Computed values

According to transition-state theory on r²SCAN+rVV10, the reaction [CH3O3S]* + Ru(EtCp)2 → EtCp* + [CH3O3S]Ru(EtCp) (Ru(EtCp)2 = bis(ethylcyclopentadienyl)ruthenium) at a full inhibitor layer of methanesulfonic acid (bound by MeSO3H + NH2* → CH3SO3* + NH3; 3.4 per nm²) on amorphous Si3N4 with 4.3×10¹⁴ cm⁻² NH2 and 4.3×10¹⁴ cm⁻² NH (1.16 nm² cell, gas at 10 Pa) (remark: not checked against measurements; from a constrained structure, not a true saddle; its edge-sharing tetrahedra may be unusually reactive; one patch of a glass that a learned potential made; the slab has a lower form; with estimated vibrations) has a log10 of the prefactor of the reaction from the adsorbed state in s⁻¹ (250 °C) of 12.9 and a log10 of the rate constant of the reaction from the adsorbed state in s⁻¹ (250 °C) of -43.2.